Task: estimate the r2SCAN meta-GGA result for Sr₈CuIn₂ (#12).
Answer: elastic constant (C44) 15.6 GPa, elastic constant (C55) 7.8 GPa, elastic constant (C66) 16.6 GPa, elastic constant (C15) -2.9 GPa, elastic constant (C25) 1.1 GPa and elastic constant (C35) -2.9 GPa

Q: What does r2SCAN meta-GGA give for La3Ni2Au2 (C2/m)?
A: The elastic constant (C44) is 22.6 GPa, the elastic constant (C55) is 26.5 GPa, the elastic constant (C66) is 11.5 GPa, the elastic constant (C15) is 3.0 GPa, the elastic constant (C25) is 6.8 GPa and the elastic constant (C35) is 2.9 GPa.

Task: estimate the r2SCAN meta-GGA result for YNiAl₆ (#123).
Answer: elastic constant (C11) 182 GPa, elastic constant (C12) 38.2 GPa, elastic constant (C13) 65.0 GPa, elastic constant (C33) 157 GPa, elastic constant (C44) 69.5 GPa and elastic constant (C66) 61.7 GPa

Task: estimate the r²SCAN+rVV10 result for (NS2)(AsF6) (C2/m).
Answer: elastic constant (C46) -1.0 GPa

Task: estimate the r2SCAN meta-GGA result for SrMgPd₂In₄ (#38).
Answer: elastic constant (C44) 21.7 GPa, elastic constant (C55) 31.1 GPa and elastic constant (C66) 48.5 GPa

Task: estimate the r2SCAN meta-GGA result for monoclinic LiYO₂.
Answer: elastic constant (C46) -0.4 GPa

Q: What does r2SCAN meta-GGA give for Sr₂AuIn₃ (#8)?
A: The elastic constant (C44) is 29.5 GPa, the elastic constant (C55) is 22.8 GPa, the elastic constant (C66) is 28.8 GPa, the elastic constant (C15) is 1.8 GPa, the elastic constant (C25) is 8.0 GPa and the elastic constant (C35) is -0.6 GPa.

Task: estimate the r2SCAN meta-GGA result for Ruddlesden-Popper K₃Zn₂F₇.
Answer: elastic constant (C11) 113 GPa, elastic constant (C12) 36.7 GPa, elastic constant (C13) 40.3 GPa, elastic constant (C33) 107 GPa, elastic constant (C44) 21.7 GPa and elastic constant (C66) 29.9 GPa